Simulation summary

Within HSE06, B1 YAs (at the lattice parameters of NpAs) (remark: without LO-TO splitting) is found to have a highest-frequency Γ mode without LO–TO splitting of 175 cm^-1.
Within MACE-MPA-0 (machine-learned potential), RhCu₃Al₃ in No. 160 (remark: without LO-TO splitting) is found to have a highest-frequency Γ mode without LO–TO splitting of 316 cm^-1.
Within LDA, RhGa₂ in No. 225 (remark: without LO-TO splitting) is found to have a highest-frequency Γ mode without LO–TO splitting of 192 cm^-1.
Ti₂Cu₇ in No. 69 was studied in EAM (force field) (remark: without LO-TO splitting), where its highest-frequency Γ mode without LO–TO splitting equals 368 cm^-1.